First-principles data

| Formula | Space group | System | Theory | Result |
|---|---|---|---|---|
| C$_2$N$_2$Se$_4$ | P2$_1$/c, no. 14 | - | rVV10 | volume per atom 23.9 Å^3/atom |
| Pb3Cd2S5 | C2/m | - | r2SCAN | effective mass of electrons 0.32 m_e |
| C$_3$H$_5$N$_9$ | P-1, no. 2 | -1.5% isotropic strain within the (001) plane | r2SCAN+D3(BJ)-ATM | hole eff. mass (directional harmonic avg.) 5.366 m_e; energy difference ΔE with respect to the unstrained lattice 0.683 meV/atom; average in-plane stress (tensile positive) -0.761 GPa |
| GeAs$_4$STe$_6$ | P-3m1, no. 164 | +1% isotropic strain within the (0001) plane | r2SCAN0 | calculated lowest direct band-gap energy E$_{dir}$ 1.105 eV |